{"formula": "AgLiCdSiSeS3", "sg": "P1", "xc": "HSE06", "calculated band-gap energy [eV]": 2.6}
{"formula": "trigonal NbSi4C5", "sg": "P3m1, trigonal", "case": "neutral Si monovacancy (VSi) (site 4 of 4), 70-atom cell, from the pure elements", "xc": "HSE06", "remark": "doubtful: it includes the strain energy of another functional's geometry", "formation energy E_f [eV]": 8.5}
{"formula": "Bi2STeCl2", "sg": "P3m1", "case": "O substituting for Cl (site 1 of 2), 1 in 8", "xc": "HSE06+D3(BJ)", "remark": "doubtful: a missing or small moment may come from starting with too little spin, or none", "calculated largest Eg near the Fermi energy [eV]": 0.983, "net μ_spin per cell [Bohr magnetons]": 0.000, "highest spin moment of any atom [Bohr magnetons]": 0.000}
{"formula": "trigonal Hf5S3Se5Te2", "sg": "P3m1, trigonal", "case": "P incorporated on the Se sublattice (PSe) (site 2 of 5), 1 in 15", "xc": "HSE06+D3(BJ)", "substitutional energy [eV]": 1.6}
{"formula": "monoclinic Sn2BiSbTe5", "sg": "Cm, monoclinic", "xc": "PET-OMat-S (machine-learned potential)", "remark": "without LO-TO splitting", "highest phonon wavenumber at q = 0 (without LO–TO splitting) [1/cm]": 134}
{"formula": "monoclinic In3Ga2AlAs6", "sg": "Pm, monoclinic", "case": "neutral As-on-Ga antisite (AsGa) (site 1 of 2), 24-atom cell", "xc": "HSE06", "calculated energy gap between occupied and unoccupied states [eV]": 0.000}
{"formula": "rhombohedral SrBiO3", "sg": "R3, rhombohedral", "case": "neutral interstitial Li (Li_i), 30-atom cell, from the pure elements", "xc": "rSCAN", "remark": "doubtful: it includes the strain energy of another functional's geometry", "formation energy E_f [eV]": -1.4}
{"formula": "Rh4InSn6", "sg": "I-42m", "case": "(001) surface, 9.7 Å film", "xc": "r2SCAN+SOC", "E_surf [J m-2]": 0.9}
{"formula": "tetragonal Ba2AgCuO4", "sg": "P4/mmm, tetragonal", "xc": "SevenNet-0 (machine-learned potential)", "Voigt–Reuss–Hill shear modulus [GPa]": 19.25, "E_VRH [GPa]": 53.26, "C11 [GPa]": 162.0, "C12 [GPa]": 45.48, "C13 [GPa]": 41.38, "C33 [GPa]": 115.7}
{"formula": "rhombohedral Sc2Pd4ZnIn", "sg": "R-3m, rhombohedral", "xc": "PBEsol", "frequency of the lowest Γ-point optical mode (negative values denote imaginary frequencies) [1/cm]": 62.74}
{"formula": "theta-Al2O3", "sg": "C2/m, monoclinic", "case": "Re incorporated on the Al sublattice (ReAl) (4-fold site), 6.25% Re", "xc": "r2SCAN+rVV10", "calculated energy gap between occupied and unoccupied states [eV]": 1.855}
{"formula": "Cd2HgS3", "sg": "P3m1", "case": "(11-20) surface, 6.2 Å film", "xc": "r2SCAN", "E_vac − E_CBM [eV]": 4.2}